DFT results

Formula & Symmetry & System & Method & Lowest ω$_{opt}$(Γ) (< 0 if imaginary) [cm⁻¹] \\
\hline
Ti$_{3}$Pt$_{4}$ & #139 & lattice parameters set to Ti$_{3}$Cu$_{4}$ values & r²SCAN & 80.07 \\